DFT results

Q: What does rev-vdW-DF2 give for the (111) face of iridium with one hydrogen atom incorporated substitutionally in its first atomic layer (H sits at the side of the vacancy, whose formation is included)?
A: The height of H relative to the top atomic plane of the clean surface is 0.90 Å, the Δr(H) relative to the lattice site is 1.91 Å, the d_min(H–Ir) is 1.80 Å, the partial charge on H from Bader analysis is -0.12 e and the maximal displacement magnitude among host atoms is 0.05 Å.

Q: What does rev-vdW-DF2 give for Al-terminated Al3Ti(110) with H at the transition state for inward diffusion (H coverage 1.4 atoms/nm², between the most stable surface site and the most stable subsurface site up to 2.15 Å deep)?
A: The height of H relative to the top atomic plane of the clean surface is -1.73 Å, the d_min(H–Al) is 1.79 Å, the d_min(H–Ti) is 1.82 Å and the partial charge on H from Bader analysis is -1.05 e.

Task: estimate the rev-vdW-DF2 result for the activated complex for hydrogen diffusion into the (110) face of rhodium (H coverage 1.6 atoms/nm², between the most stable subsurface sites at depths of up to 2.15 Å and 2.15–4.3 Å).
Answer: height of H relative to the top atomic plane of the clean surface -3.03 Å, d_min(H–Rh) 1.68 Å and partial charge on H from Bader analysis -0.10 e

Q: What does rev-vdW-DF2 give for atomic H on the Al/Rh-terminated RhAl(110) surface (1.3 H atoms/nm², most stable site)?
A: The height of H relative to the top atomic plane of the clean surface is 0.91 Å, the d_min(H–Rh) is 1.85 Å, the d_min(H–Al) is 1.99 Å and the partial charge on H from Bader analysis is -0.33 e.